Calculated properties

Compound & System & Method & Remark & Result \\
\hline
bare RuO2(110) & reaction HfCl4 → HfCl3* + Cl* at a full inhibitor layer of aniline (bound by aniline → C6H6N* + H*; 1.7 per nm²), 1.18 nm² cell, gas at 10 Pa & transition-state theory on rev-vdW-DF2//r2SCAN+rVV10 & not checked against measurements; an unconfirmed saddle; its electronic state is in doubt; r2SCAN+rVV10's magnetism here may be an artefact; the inhibitors move aside, over an unknown barrier; with estimated vibrations & log10 of the reverse rate constant in s⁻¹ at 250 °C 10.9; base-10 logarithm of the per-site forward rate in s⁻¹ at 250 °C, assuming no reverse reaction 4.1 \\
clean (0001) facet of Ru & reaction [C9H15N2]* + Hf(NMe2)4 → NMe2* + [C9H15N2]Hf(NMe2)3* (Hf(NMe2)4 = tetrakis(dimethylamido)hafnium) at a full inhibitor layer of 1,3-diisopropylimidazol-2-ylidene (bound by IiPr → C9H15N2* + ½ H2; 1.9 per nm²), supercell area 1.57 nm², p_gas = 10 Pa & transition-state theory on r2SCAN+rVV10 & not checked against measurements; from a constrained structure, not a true saddle; the final products' energy is unknown; with estimated vibrations & log10 of the net turnover frequency in s⁻¹ at 150 °C, neglecting competing reactions -46.1; log10 of the net turnover frequency in s⁻¹ at 250 °C, neglecting competing reactions -38.6; log10 of the net turnover frequency in s⁻¹ at 350 °C, neglecting competing reactions -33.4 \\
amorphous HfO2 with 6.7 F per nm² & reaction F* + HfCl4 → Cl* + HfFCl3 at a full inhibitor layer of aniline (bound by aniline → aniline*; 3.3 per nm²), 1.19 nm² cell & HSE06-D3(BJ)//r2SCAN+rVV10 & not checked against measurements; one patch of a glass that a learned potential made; the slab has a lower form & energy change of reaction from isolated reactants to adsorbed products -0.73 eV; reaction energy to the fully separated products, referenced to the separated reactants -0.06 eV \\
4H-SiC(0001), with one H on each top Si atom & reaction Si-H* + MoF6 → Si-F* + MoHF5, 0.98 nm² cell, gas at 10 Pa & transition-state theory on rev-vdW-DF2//r2SCAN+rVV10 & this method missed its lab check on sticking probabilities; on the hexagonally stacked one of this polytype's two terraces & log10 of the reverse rate constant in s⁻¹ at 250 °C -1.5; log10 of the reactive sticking coefficient at 250 °C -16.0 \\
bare W(110) & reaction [C2H6N]* + WF6 → F* + [C2H6N]WF5 at a full inhibitor layer of bis(dimethylamino)dimethylsilane (bound by SiMe2(NMe2)2 → SiC4H12N* + C2H6N*; 1.3 per nm²), 1.48 nm² cell, gas at 10 Pa & transition-state theory on rev-vdW-DF2//r2SCAN+rVV10 & not checked against measurements; a lower path may exist; an unconfirmed saddle; other bonds change too; with estimated vibrations & log10 of the net turnover frequency in s⁻¹ at 250 °C, neglecting competing reactions 1.2; log10 of the net turnover frequency in s⁻¹ at 400 °C, neglecting competing reactions 0.8; log10 of the net turnover frequency in s⁻¹ at 550 °C, neglecting competing reactions 0.5 \\
amorphous MoO3 with 4.1 OH/nm² (model of the native oxide on Mo) & inhibitor layer of bis(dimethylamino)dimethylsilane (bound by SiMe2(NMe2)2 + H* → SiC4H12N* + C2H7N), 1.46 nm² supercell, coverage of 0.7 molecules/nm² & r2SCAN+rVV10 & one patch of a glass that a learned potential made; this layer may not form & highest occupied level of the slab relative to vacuum -5.69 eV; E_LUMO of the slab relative to E_vac -5.40 eV \\
clean TiN(100) surface & diethylzinc adsorbed on a full inhibitor layer of butanethiol (bound by BuSH → C4H9S* + ½ H2; 5.6 per nm²), less one molecule per cell,, supercell area 1.78 nm², p_gas = 10 Pa & transition-state theory on r2SCAN+rVV10 & not checked against measurements; the reference layer relaxed to a lower form; with estimated vibrations & log10 of the equilibrium fractional coverage by the intact molecule at 250 °C, ignoring reactions -8.9 \\
2×1 reconstruction of Si(100) with one NH2 and one H coadsorbed on each dimer and NH2 at the same end of every dimer in a row & reaction Si-H* + Ru(EtCp)2 → Si-Ru(EtCp)* + EtCpH (Ru(EtCp)2 = bis(ethylcyclopentadienyl)ruthenium) at a full inhibitor layer of butanethiol (bound by BuSH + NH2* → C4H9S* + NH3; 3.4 per nm²), supercell area 1.18 nm², p_gas = 10 Pa & transition-state theory on optB88-vdW//r2SCAN+rVV10 & not checked against measurements; with estimated vibrations & Arrhenius activation energy for reaction from the adsorbed state (250 °C) 2.35 eV; log10 of the forward rate constant from the adsorbed state (s⁻¹) at 250 °C -11.5; log10 of the reverse rate constant in s⁻¹ at 250 °C 11.4; log10 of the reactive sticking coefficient at 250 °C -22.2 \\
hydroxylated monoclinic ZrO2(-111), with 4.5 bridging OH per nm² & reaction Ru(acac)2(CO)2 → Ru(acac)2(CO)* + CO (Ru(acac)2(CO)2 = bis(acetylacetonato)dicarbonylruthenium), 1.33 nm² cell & rev-vdW-DF2//r2SCAN+rVV10 & r2SCAN+rVV10 missed its lab check on barriers & E_TS relative to the separated reactants 0.99 eV \\
amorphous Si3N4 with 4.3 NH2 and 4.3 NH per nm² & reaction [C5H7O2]* + Mo(C6H6)2 → [C5H7O2]Mo(C6H6)* + C6H6 at a full inhibitor layer of acetylacetone (enol) (bound by Hacac + NH2* → C5H7O2* + NH3; 3.4 per nm²), less one molecule per cell,, 1.16 nm² cell, gas at 10 Pa & transition-state theory on HSE06-D3(BJ)//r2SCAN+rVV10 & not checked against measurements; from a constrained structure, not a true saddle; its edge-sharing tetrahedra may be unusually reactive; one patch of a glass that a learned potential made; the slab has a lower form; with estimated vibrations & Arrhenius activation energy for reaction from the adsorbed state (250 °C) 1.63 eV; log10 of the forward rate constant from the adsorbed state (s⁻¹) at 250 °C -3.5 \\
wurtzite CoO(0001) with 5.7 bridging OH per nm² (a model of cobalt's native oxide) & bis(ethylcyclopentadienyl)ruthenium adsorbed on a full inhibitor layer of (dimethylamino)trimethylsilane (bound by SiMe3(NMe2) + H* → SiC3H9* + C2H7N; 2.8 per nm²), 1.40 nm² cell, gas at 10 Pa & transition-state theory on rev-vdW-DF2//r2SCAN+rVV10 & not checked against measurements; this method nearly closes the oxide's gap; with estimated vibrations & log10 of the equilibrium fractional coverage by the intact molecule at 250 °C, ignoring reactions -9.9 \\
methylated amorphous SiO2 (a model of SiOCH), with 2.8 Si-CH3 and 1.4 OH per nm², carrying the product of O-H* + Mo(cht)(CO)3 → O-Mo(CO)3(cht·H)* & H2 adsorbed, 1.45 nm² periodic slab model & transition-state theory on r2SCAN+rVV10 & not checked against measurements; one patch of a glass that a learned potential made; the precursor's own reaction is doubtful; the slab may have a lower form & log10 k_des (k_des in s⁻¹) for desorption of the intact molecule at 350 °C 13.1; log10 k_des (k_des in s⁻¹) for desorption of the intact molecule at 450 °C 13.0 \\